Calculations on Cu5In [P-62m] with r2SCAN yield an electrons per atom (filled shells, Cu 3d) of 9.8, a band centre from the Fermi level (filled shells, Cu 3d) of -3.16 eV, an electrons per atom (filled shells, In 5s) of 1.3, a band centre from the Fermi level (filled shells, In 5s) of -6.67 eV, an electrons per atom (filled shells, In 5p) of 2.9 and a band centre from the Fermi level (filled shells, In 5p) of -3.85 eV.